r²SCAN+rVV10 gives NbSi (niobium silicide) (Pnma) a formation energy per atom of -0.61 eV atom⁻¹. Experimentally, NbS2 (phase not stated) has a formation enthalpy of -356 kJ/mol (298.15 K). r²SCAN+rVV10 predicts that 3R-NbS₂ has a formation energy per atom of -1.23 eV atom⁻¹. r²SCAN+rVV10 gives GeN₃Sr₃ (R3̄) a formation energy per atom of -0.86 eV atom⁻¹. r2SCAN gives Y₂Si₃ (yttrium silicide) (P1̄) a formation energy per atom of -0.70 eV atom⁻¹. r2SCAN predicts that O₁₆OsSi₇ (C2) has a formation energy per atom of -2.66 eV atom⁻¹. r2SCAN gives the Ca-Au-Zn compound Ca₄AuZn₃ (P4/mmm) a formation energy per atom of -0.37 eV atom⁻¹. PBE0 predicts that AgF₂₄In₇Si₄ (P4̄3m) has a formation energy per atom of -2.62 eV atom⁻¹. r2SCAN gives BaB2Se6 (C2/m) a formation energy per atom of -0.59 eV atom⁻¹. r²SCAN+rVV10 predicts that Sc₄TaN₅ (scandium tantalum nitride) (Immm) has a formation energy per atom of -2.11 eV atom⁻¹. r2SCAN predicts that MAX-phase AlNTi₂ has a formation energy per atom of -1.29 eV atom⁻¹. B3LYP gives BeIn₇P₈S₈Zn₈ (R3m) a formation energy per atom of -0.62 eV atom⁻¹. HSE06+D3 predicts that HfMoSb₄ (hafnium molybdenum antimonide) (Cm) has a formation energy per atom of -0.38 eV atom⁻¹.